{"compound": "CdZnS2", "space_group": "P-4m2", "method": "LDA", "total energy with respect to the P3m1 structure [meV/atom]": -19.23}